{"formula": "MgO (magnesium monoxide)", "sg": "Fm-3m, no. 225", "case": "rhenium replacing magnesium", "xc": "HSE", "shortest Re–O bond length, q = +4 [Å]": 1.86, "displacement of Re from the lattice site in charge state +4 [Å]": 0.00, "shortest Re–O bond length, q = +3 [Å]": 1.95, "displacement of Re from the lattice site in charge state +3 [Å]": 0.01, "shortest Re–O bond length, q = +2 [Å]": 2.03, "displacement of Re from the lattice site in charge state +2 [Å]": 0.00}
{"formula": "Ru/c-TaN(100) (single adatom, clean distorted surface)", "case": "no reaction with the surface", "xc": "GGA-PBEsol", "remark": "the same calculation in r2SCAN+rVV10 missed its lab check; rests on an intact structure that is metastable against reacting with the surface; a soft, vacancy-free slab, unlike the real crystal", "adatom binding energy Eb, free-atom reference (positive = bound) [eV]": 5.42}
{"formula": "amorphous phase of In-Ga-Zn-O with 5:1:6 cation stoichiometry", "case": "O atom (bonded to 2 In and 2 Zn; 3.78 Å from the defect) at an O vacancy (charge 0; the missing O was bonded to 1 In and 3 Zn; nearest metals In at 1.5 Å, Zn at 1.5 Å, Zn at 2.4 Å, Zn at 2.9 Å and In at 3.5 Å)", "xc": "LAK on r²SCAN geometries", "remark": "such values missed their lab check; a learned potential made the glass; it may ionize in a larger cell", "oxygen-17 quadrupolar coupling C_Q [MHz]": -3.41}
{"formula": "EtSH adsorbed on amorphous Si3N4 with 4.3 NH2 and 4.3 NH per nm²", "case": "coverage 0.86 per nm², intact", "xc": "HSE06-D3//r²SCAN+rVV10", "remark": "not checked against measurements; one small patch, and a learned potential made the glass; the surface is metastable, as it has a lower form", "adsorption energy (negative if bound) [eV]": -0.76}
{"formula": "amorphous phase of In-Ga-Zn-O with 4:2:3 cation stoichiometry", "case": "O atom (bonded to 2 In and 1 Zn; 2.98 Å from the defect) at interstitial H (charge -1; as a hydroxyl; nearest metals In at 2.3 Å, Zn at 2.5 Å, In at 2.6 Å, Zn at 2.8 Å and In at 2.9 Å)", "xc": "LAK on r²SCAN geometries", "remark": "such values missed their lab check; a learned potential made the glass; metals trap two of the electrons, and in HSE06 such forms are almost never as stable as charge +1; includes a lasting rearrangement of the glass", "oxygen-17 quadrupolar coupling C_Q [MHz]": 5.16}
{"formula": "alpha-quartz SiO2", "sg": "P3221", "case": "P on O's site, charge +1, spin 1, about C1 symmetry, nucleus: Si with 3 O at 1.58 to 1.60 Å and 1 P at 2.21 Å, 2.21 Å from the atom with the most spin", "xc": "HSE", "remark": "the ground state is unsure; the isotropic part lacks core polarization", "²⁹Si Fermi contact term [MHz]": -5.29, "b(²⁹Si) (A∥ = a + 2b) [MHz]": -1.98}
{"formula": "P21/c ZrO₂", "case": "epitaxially strained to the (111) plane of the polar phase at +2% biaxial strain, in its own lowest-energy orientation", "xc": "r²SCAN+rVV10", "remark": "not checked against measurements", "shortest pseudocubic lattice parameter [Å]": 4.973, "intermediate pseudocubic lattice parameter [Å]": 5.131, "largest pseudocubic lattice parameter [Å]": 5.342}
{"formula": "otherwise hydrogen-terminated Si(111) surface", "case": "reaction Cl* + H* → HCl(g) (recombinative desorption) at two neighbouring top atoms (Ge-Cl and Ge-H), 1.15 nm² slab cell", "xc": "transition-state theory on rev-vdW-DF2//r²SCAN+rVV10", "remark": "r2SCAN+rVV10 missed its lab check on barriers; a state with two lone dangling bonds may have a lower, spin-polarized form; the products lie above the transition state; the saddle may be that of another motion", "log10(k/s⁻¹) at 400 °C": 0.0, "log10(k/s⁻¹) at 600 °C": 3.4, "log10(k/s⁻¹) at 800 °C": 5.5, "log10(k/s⁻¹) at 1000 °C": 6.9}